DFT results

Crystal  Space group  Theory  Elastic constant C44 [GPa]  Poisson's ratio (Hill average)  Longitudinal speed of sound in a polycrystal [km/s]  Transverse speed of sound in a polycrystal [km/s]  Elastic Debye temperature [K]
InGeO$_3$  P-31m  SevenNet-0 (machine-learned potential)  16.88  0.339  4.881  2.409  324.1
Al$_2$Zn$_3$Te$_6$  R3  PET-OMat-S (machine-learned potential)  16.21  0.242  3.311  1.931  202.5